short-circuited metal-ferroelectric-metal capacitor of P4mm BaTiO₃(001) with SrO-terminated SrRuO₃(001) as the metal, 17 cation planes thick, ending in TiO2, cubic perovskite SrRuO3 strained to fit the film, abrupt single-domain model, with Zr in place of all the outermost cations at its top interface, at the top electrode by LDA on r²SCAN+rVV10 geometries (remark: the same calculation in r2SCAN+rVV10 missed its lab check; a band edge is near the Fermi level in r2SCAN+rVV10, so carriers may spill into the film; includes any change in the interface's bonding) -> n-type Schottky barrier for P away from the electrode relative to P toward it 0.26 eV
a shorted capacitor of wurtzite Al0.67Sc0.33N (0001) between W(110) electrodes, 6 cation planes thick, ordered alloy with zigzag chains of the rarer cation, bcc W strained to fit the film, abrupt single-domain model by PBEsol with a finer k-mesh on r²SCAN+rVV10 geometries (remark: the same calculation in r2SCAN+rVV10 missed its lab check; the film is so thin that its interfaces distort its middle; includes any change in the interface's bonding) -> n-type Schottky barrier for P away from the electrode relative to P toward it -0.56 eV